DFT results

atomic silicon (one atom) on free-standing pristine ML 1H-WSe2 (TS geometry for crossing the membrane) was studied in HSE06-D3(BJ) on r2SCAN+rVV10 geometries (remark: bonds of the sheet break open; new bonds form within the sheet), where its calculated Γ-point band gap (81-atom sheet supercell) equals 1.32 eV.
free-standing monolayer h-BN with a six-atom hole (one ring) (66 sheet atoms per periodic cell) was studied in HSE06-D3(BJ) on r2SCAN+rVV10 geometries, where its calculated gap between the filled and empty levels at Γ equals 3.99 eV.
one O atom on free-standing monolayer h-BN with a vacancy cluster of one N and its three nearest neighbours (TS geometry for crossing the membrane) was studied in HSE06-D3(BJ) on r2SCAN+rVV10 geometries (remark: bonds of the sheet break open), where its calculated Γ-point band gap (68-atom sheet supercell) equals 2.20 eV.
Within r2SCAN+rVV10, one Cl atom on free-standing monolayer h-BN with a Stone–Wales defect (at the saddle point for crossing the sheet, with one of the relaxed defect's two inequivalent sides defined as upper) (remark: bonds of the sheet break open; new bonds form within the sheet; the guest pulls one of the sheet's atoms from its place; the atom heals the defect) is found to have a calculated Γ-point band gap (72-atom sheet supercell) of 2.59 eV.